First-principles data

| compound | symmetry | theory | result |
|---|---|---|---|
| Cs2KPa2O7 | I4/mmm | r2SCAN | E_form -2.94 eV per atom |
| Ca4Fe3CrO10 | P2_1/c | r²SCAN+U | K0 141 GPa |
| CaLa2PtAl3Ge2 | Amm2 | r2SCAN | optical reflectivity R at 450 nm 53 %; optical reflectivity R at 550 nm 52 %; optical reflectivity R at 633 nm 53 %; optical reflectivity R at 650 nm 53 % |
| La2TiN3H | Immm | r2SCAN | average volume per atom 13.7 Å^3/atom |
| LaYAg3 | Cmcm | r2SCAN | interband imaginary permittivity ε″ at 3 eV 5.4; interband imaginary permittivity ε″ at 5 eV 5.3 |
| C11H13NO3S | P-1 | r²SCAN+rVV10 | E_form -0.23 eV per atom |
| RuMo2Se4 | P-1 | r²SCAN + SOC | valence-band spin splitting 0.00 meV; k-linear spin-splitting coefficient of the valence band 0.00 eV Å; conduction-band spin splitting Δc 0.00 meV; linear spin-splitting coefficient of the conduction band 0.00 eV Å |
| C6H18FeHgN4Sb2Se5 | P-1 | r²SCAN+rVV10 | average volume of nitrogen atoms by Bader partitioning 11.9 Å^3; average volume of hydrogen atoms by Bader partitioning 5.4 Å^3; average volume of mercury atoms by Bader partitioning 25.5 Å^3; average volume of iron atoms by Bader partitioning 12.3 Å^3; average volume of antimony atoms by Bader partitioning 27.3 Å^3; average volume of carbon atoms by Bader partitioning 7.6 Å^3 |
| Y5AlSe4 | I4/m | r2SCAN | E_form -1.72 eV per atom |
| Ba2PtGa | R3m | r²SCAN+rVV10 | Ga 4p orbital occupancy per atom 2.7; occupied Ga 4p band centre relative to EF -2.26 eV |
| Ca3Ir2B | C2/c | r2SCAN | calculated band gap 0.00 eV |
| Cu2MnAsO6 | P1 | r²SCAN+U | E_form -1.25 eV per atom |